{"formula": "vertical Sb2Te3/Bi2Te3 heterostructure of monolayers", "xc": "r²SCAN+rVV10 with HSE06 band edges", "conduction band offset ΔE_c (positive if lower in Bi2Te3) [eV]": 0.534}